First-principles data

With r²SCAN, we obtain for Hf2MoC3 [P-3m1] a free-carrier plasma frequency of 3.10 eV, a root-mean-square Fermi velocity of 4.48 ×10⁵ m/s, an electrical resistivity times electron MFP of 24.8 ×10⁻¹⁶ Ω m², a minimum plasma frequency of 2.98 eV, a max. plasma freq. of 3.15 eV and a resistivity scaling figure of merit ρλ for the best axis of 23.0 ×10⁻¹⁶ Ω m².
With r²SCAN, we obtain for hexagonal BiTi4N2S [P-6m2] a free-carrier plasma frequency of 4.32 eV, a root-mean-square Fermi velocity of 4.69 ×10⁵ m/s, an electrical resistivity times electron MFP of 12.8 ×10⁻¹⁶ Ω m², a minimum plasma frequency of 3.51 eV, a max. plasma freq. of 4.68 eV and a resistivity scaling figure of merit ρλ for the best axis of 10.6 ×10⁻¹⁶ Ω m².
Calculations on rhombohedral YRhGe2 [R-3m] with r²SCAN yield a free-carrier plasma frequency of 4.62 eV, a root-mean-square Fermi velocity of 6.04 ×10⁵ m/s, an electrical resistivity times electron MFP of 14.6 ×10⁻¹⁶ Ω m², a minimum plasma frequency of 4.07 eV, a max. plasma freq. of 4.87 eV and a resistivity scaling figure of merit ρλ for the best axis of 13.3 ×10⁻¹⁶ Ω m².
With r²SCAN, we obtain for SrNiIn6 [P4/mmm] a free-carrier plasma frequency of 5.05 eV, a root-mean-square Fermi velocity of 8.72 ×10⁵ m/s, an electrical resistivity times electron MFP of 18.0 ×10⁻¹⁶ Ω m², a minimum plasma frequency of 4.30 eV, a max. plasma freq. of 5.39 eV and a resistivity scaling figure of merit ρλ for the best axis of 15.9 ×10⁻¹⁶ Ω m².
With r²SCAN, we obtain for tetragonal Sr2Ag3InSn4 [P-4m2] a free-carrier plasma frequency of 4.19 eV, a root-mean-square Fermi velocity of 8.10 ×10⁵ m/s, an electrical resistivity times electron MFP of 25.0 ×10⁻¹⁶ Ω m², a minimum plasma frequency of 1.62 eV, a max. plasma freq. of 5.00 eV and a resistivity scaling figure of merit ρλ for the best axis of 18.0 ×10⁻¹⁶ Ω m².
Calculations on tetragonal LaYRh4Si4 [P4/mmm] with r²SCAN yield a free-carrier plasma frequency of 3.74 eV, a root-mean-square Fermi velocity of 4.39 ×10⁵ m/s, an electrical resistivity times electron MFP of 18.4 ×10⁻¹⁶ Ω m², a minimum plasma frequency of 3.46 eV, a max. plasma freq. of 4.25 eV and a resistivity scaling figure of merit ρλ for the best axis of 16.9 ×10⁻¹⁶ Ω m².
With r²SCAN, we obtain for Sc5Ge2Bi [I4/mcm] a free-carrier plasma frequency of 1.69 eV, a root-mean-square Fermi velocity of 1.82 ×10⁵ m/s, an electrical resistivity times electron MFP of 34.8 ×10⁻¹⁶ Ω m², a minimum plasma frequency of 1.68 eV, a max. plasma freq. of 1.71 eV and a resistivity scaling figure of merit ρλ for the best axis of 33.2 ×10⁻¹⁶ Ω m².
With r²SCAN, we obtain for orthorhombic La3Cu3Ga2 [Cmcm] a free-carrier plasma frequency of 2.52 eV, a root-mean-square Fermi velocity of 2.35 ×10⁵ m/s, an electrical resistivity times electron MFP of 19.9 ×10⁻¹⁶ Ω m², a minimum plasma frequency of 2.29 eV, a max. plasma freq. of 2.78 eV and a resistivity scaling figure of merit ρλ for the best axis of 16.2 ×10⁻¹⁶ Ω m².
Calculations on tetragonal La2Pt4Ga3P [P-4m2] with r²SCAN yield a free-carrier plasma frequency of 3.95 eV, a root-mean-square Fermi velocity of 4.56 ×10⁵ m/s, an electrical resistivity times electron MFP of 15.2 ×10⁻¹⁶ Ω m², a minimum plasma frequency of 1.66 eV, a max. plasma freq. of 4.69 eV and a resistivity scaling figure of merit ρλ for the best axis of 10.8 ×10⁻¹⁶ Ω m².
Calculations on IrPd4Pt4 [I4/mmm] with r²SCAN yield a free-carrier plasma frequency of 5.94 eV, a root-mean-square Fermi velocity of 3.82 ×10⁵ m/s, an electrical resistivity times electron MFP of 6.43 ×10⁻¹⁶ Ω m², a minimum plasma frequency of 5.83 eV, a max. plasma freq. of 6.16 eV and a resistivity scaling figure of merit ρλ for the best axis of 6.06 ×10⁻¹⁶ Ω m².
With r2SCAN+U, we obtain for monoclinic Ag2NiRhF8 [P2/m] a free-carrier plasma frequency of 0.64 eV, a root-mean-square Fermi velocity of 1.17 ×10⁵ m/s, an electrical resistivity times electron MFP of 158 ×10⁻¹⁶ Ω m², a minimum plasma frequency of 0.30 eV, a max. plasma freq. of 0.85 eV and a resistivity scaling figure of merit ρλ for the best axis of 92.4 ×10⁻¹⁶ Ω m².
With r²SCAN, we obtain for tetragonal MnCoAl2 [I4/mmm] a free-carrier plasma frequency of 3.07 eV, a root-mean-square Fermi velocity of 3.37 ×10⁵ m/s, an electrical resistivity times electron MFP of 19.1 ×10⁻¹⁶ Ω m², a minimum plasma frequency of 2.47 eV, a max. plasma freq. of 3.33 eV and a resistivity scaling figure of merit ρλ for the best axis of 16.8 ×10⁻¹⁶ Ω m².